DFT results

1. CoCp(CO)2 adsorbed on Si(100)-(2×1), with one H on each dimer atom, coverage 0.85 per nm², intact: RPBE-D3//r2SCAN+rVV10 (remark: not checked against measurements) adsorption energy (negative if bound) -0.38 eV
2. GeH4 adsorbate on hydroxylated monoclinic HfO2(-111) with surface densities of 2.3 nm⁻² terminal OH, 2.3 nm⁻² bridging OH and 2.3 nm⁻² H2O, coverage 0.76 per nm², intact: rev-vdW-DF2//r2SCAN+rVV10 (remark: not checked against measurements) adsorption energy (negative if bound) -0.29 eV
3. imidazole adsorbed on bare monoclinic WO3(001), coverage 0.92 per nm², intact: HSE06-D3//r2SCAN+rVV10 adsorption energy (negative if bound) -1.54 eV
4. Mo(NtBu)2(NMe2)2 adsorbed on Si0.5Ge0.5(100)-(2×1), with one H on each dimer atom, coverage 0.41 per nm², intact: RPBE-D3//r2SCAN+rVV10 (remark: not checked against measurements; one random arrangement of the alloy) adsorption energy (negative if bound) -0.66 eV
5. (3-aminopropyl)triethoxysilane adsorbed on hydroxylated monoclinic ZrO2(-111), with 4.5 bridging OH per nm², coverage 0.75 per nm², intact: HSE06-D3//r2SCAN+rVV10 (remark: not checked against measurements; a bond of the surface opens) adsorption energy (negative if bound) -2.43 eV
6. atomic H adsorbed on α-cristobalite SiO2(101) with 4.9 single silanols per nm², coverage 0.61 per nm²: ωB97M-V//r2SCAN+rVV10 (remark: the same calculation in r2SCAN+rVV10 missed its lab check) adsorption energy (negative if bound) 0.02 eV, adsorption energy using one-half the total energy of free H2 as the zero 2.38 eV
7. Ni(PF3)4 adsorbed on the (111) face of NiSi terminated by both nickel and silicon and already bearing 2.6 silicon adatoms per square nanometer, 1.54 nm² cell: optB88-vdW//rev-vdW-DF2 (remark: the same calculation in rev-vdW-DF2 missed its lab check on clean surfaces) adsorption energy E_ads (negative = bound) -0.75 eV, change in E_ads with respect to the pristine surface (positive = less strongly bound) -0.01 eV
8. WOCl4 adsorbed on bare W(110), coverage 0.88 per nm², intact: r2SCAN+rVV10 (remark: this method missed its lab check; partly dissociated, with a bond stretched by over 18%; at best metastable, as a reacted form is lower in r2SCAN+rVV10) adsorption energy (negative if bound) -5.27 eV
9. adsorbed XeF2 on an isolated S-deficient MoS2 monolayer, one out of every 16 upper-face S atoms being absent, coverage 0.72 per nm², intact: rev-vdW-DF2//r2SCAN+rVV10 (remark: not checked against measurements; at best metastable, as a reacted form is lower in r2SCAN+rVV10) adsorption energy (negative if bound) -0.28 eV
10. atomic H adsorbed on bare Re(0001), coverage 0.95 per nm²: RPBE (remark: the same calculation in r2SCAN+rVV10 missed its lab check) adsorption energy (negative if bound) -2.93 eV, adsorption energy using one-half the total energy of free H2 as the zero -0.64 eV
11. atomic F adsorbed on fluorinated rutile TiO2(110), with 5.2 terminal F and 5.2 bridging F per nm², coverage 0.87 per nm²: RPBE-D3//r2SCAN+rVV10 (remark: not checked against measurements; depends on the slab's thickness; the surface is metastable, as it has a lower form; a bond of the surface opens) adsorption energy (negative if bound) -2.16 eV, adsorption energy using one-half the total energy of free F2 as the zero -1.18 eV
12. SiMe2(NMe2)2 adsorbed on hydroxylated α-Al2O3(0001), with 15.3 bridging OH per nm², coverage 0.73 per nm², intact: ωB97M-V//r2SCAN+rVV10 (remark: not checked against measurements) adsorption energy (negative if bound) -0.90 eV